Computed values

amorphous InGaZnO4, Zn atom (bonded to 4 O; 3.54 Å from the defect) at an O vacancy (charge +2; the missing O was bonded to 1 Ga and 3 Zn; nearest metals Zn at 2.1 Å, Zn at 2.1 Å, Ga at 2.1 Å, Zn at 2.3 Å and Ga at 3.1 Å) | r²SCAN (remark: not checked against measurements; a learned potential made the glass; without the cell's charged background, about 0.2 eV higher per unit of positive charge; with the core hole its sign may differ) | initial-state Zn 1s binding-energy shift (relative to its element's mean in the defect-free film) 0.02 eV | initial-state Zn 1s binding-energy shift (relative to the same atom without the defect) -0.08 eV